First-principles data

An O atom (neighbours Ga at 1.82 Å (which has 4 O), Ga at 1.84 Å (5 O), Zn at 2.10 Å (4 O)) in amorphous InGaZnO4 (defect-free, quenched sample 2, 1 eV broadening, energy scale calibrated to ZnO's measured peak) was studied in r²SCAN with a full core hole (remark: not checked against measurements; a learned potential made the glass), where its peak cross-section of the O K-edge absorption (1st of 3 peaks) equals 1.39 Mb, its peak cross-section of the O K-edge absorption (2nd of 3 peaks) equals 0.70 Mb and its peak cross-section of the O K-edge absorption (3rd of 3 peaks) equals 0.47 Mb.